Simulation summary

Task: estimate the PBEsol+DMFT result for NbRh3 [Pm-3m].
Answer: largest paramagnetic-state d-shell local moment at long times 0.064 μB, largest instantaneous d-electron local moment 1.704 μB and quasiparticle mass enhancement 1.148

Q: What does PBEsol+DMFT give for rhombohedral Fe3B7O13Cl?
A: The largest paramagnetic-state d-shell local moment at long times is 3.880 μB and the largest instantaneous d-electron local moment is 3.896 μB.

Task: estimate the PBEsol+DMFT result for VMoN [P4/nmm].
Answer: largest paramagnetic-state d-shell local moment at long times 0.194 μB, largest instantaneous d-electron local moment 1.762 μB and quasiparticle mass enhancement 1.257

Q: What does PBEsol+DMFT give for Cd on the In site in BaInCrF6 [P3m1] (1 out of 6)?
A: The largest paramagnetic-state d-shell local moment at long times is 2.932 μB and the largest instantaneous d-electron local moment is 3.012 μB.

Task: estimate the PBEsol+DMFT result for TiTa2Se4 [C2/m].
Answer: largest paramagnetic-state d-shell local moment at long times 0.996 μB, largest instantaneous d-electron local moment 1.767 μB and quasiparticle mass enhancement 1.884

Task: estimate the PBEsol+DMFT result for LaPd2O4 [I4_1/a].
Answer: largest paramagnetic-state d-shell local moment at long times 0.088 μB and largest instantaneous d-electron local moment 1.042 μB

Q: What does PBEsol+DMFT give for the Co2Pt(110) surface [I4/mmm] (slab thickness = 3.7 Å)?
A: The largest paramagnetic-state d-shell local moment at long times is 1.496 μB, the largest instantaneous d-electron local moment is 1.861 μB and the quasiparticle mass enhancement is 4.334.

Q: What does PBEsol+DMFT give for Mn3CuFe6Al6 [C2]?
A: The largest paramagnetic-state d-shell local moment at long times is 1.333 μB, the largest instantaneous d-electron local moment is 2.400 μB and the quasiparticle mass enhancement is 1.935.

Q: What does PBEsol+DMFT give for Pt on the Ni site in Ni3Si [P6_3/mmc] (1 out of 18)?
A: The largest paramagnetic-state d-shell local moment at long times is 0.088 μB and the largest instantaneous d-electron local moment is 1.000 μB.

Q: What does PBEsol+DMFT give for Pb on the Bi site in Bi2CuO4 [P4/ncc] (1 out of 8) (remark: not the ground state)?
A: The largest paramagnetic-state d-shell local moment at long times is 0.736 μB and the largest instantaneous d-electron local moment is 0.910 μB.

Q: What does PBEsol+DMFT give for a neutral Fe vacancy in Sc3FeC3 [Cmcm] (28-atom cell)?
A: The largest paramagnetic-state d-shell local moment at long times is 0.642 μB and the largest instantaneous d-electron local moment is 1.779 μB.

Task: estimate the PBEsol+DMFT result for vanadium on the Ta site in Heusler TaCo2Al (1 out of 8).
Answer: largest paramagnetic-state d-shell local moment at long times 0.540 μB and largest instantaneous d-electron local moment 1.852 μB

Task: estimate the PBEsol+DMFT result for a neutral vacant Pd site (11-fold site) in MnPd5Si [P4/mmm] (28-atom supercell).
Answer: largest paramagnetic-state d-shell local moment at long times 4.198 μB and largest instantaneous d-electron local moment 4.268 μB

Task: estimate the PBEsol+DMFT result for Si on the Al site in Co2AlGe [Fm-3m] (1 out of 8).
Answer: largest paramagnetic-state d-shell local moment at long times 0.341 μB and largest instantaneous d-electron local moment 1.348 μB

Task: estimate the PBEsol+DMFT result for a (100) film of YMnSiN (about 7 Å thick (on the ordered crystal's own axes), with Co for the outermost Mn).
Answer: largest paramagnetic-state d-shell local moment at long times 1.559 μB and largest instantaneous d-electron local moment 2.377 μB

Q: What does PBEsol+DMFT give for the LaFeIrSi2(100) surface [I-4m2] (slab thickness = 8.1 Å)?
A: The largest paramagnetic-state d-shell local moment at long times is 1.840 μB, the largest instantaneous d-electron local moment is 2.268 μB and the quasiparticle mass enhancement is 3.127.